Computed values

Calculations on TiUCsTe5 (Pmma) (+1.6% isotropic strain within the (001) plane) with GGA-PBEsol yield a net spin moment of 0.24 μ_B/atom.
Calculations on MnTe (R-3m) with LDA yield a net spin moment of 0.00 μ_B/atom.
Calculations on CrTi2MoN4 (R3m) with GGA-PBEsol yield a net spin moment of 0.28 μ_B/atom.
Calculations on CoPt3Ni4 (Imm2) (+2% biaxial strain in the (100) plane, other dimensions held) with HISS yield a net spin moment of 0.83 μ_B/atom.
With vdW-DF2, we obtain for SmSF (P4/nmm) a net spin moment of 1.67 μ_B/atom.
With LDA, we obtain for MnZrSrBaO6 (F-43m) (uud state) a net spin moment of 0.10 μ_B/atom.
Calculations on Mn6ZnSnN2 (P4/mmm) (on the lattice of Mn6ZnGeN2) with GGA-PBEsol yield a net spin moment of 0.57 μ_B/atom.
With r²SCAN, we obtain for Ga3Co4Fe (Pmmm) (remark: doubtful) a net spin moment of 0.72 μ_B/atom.
With r²SCAN, we obtain for TiInTe2 (P4/mmm) a net spin moment of 0.51 μ_B/atom.
Calculations on Au6GdSi2 (P4/mmm) with SCAN+rVV10 (remark: doubtful: it relaxed to a cell whose proportions differ from the given one's by over 8%) yield a net spin moment of 0.79 μ_B/atom.
With TM, we obtain for VBBiO (P4/nmm) a net spin moment of 0.44 μ_B/atom.
With GGA-PBEsol, we obtain for Mo3PbO8 (Immm) a net spin moment of 0.17 μ_B/atom.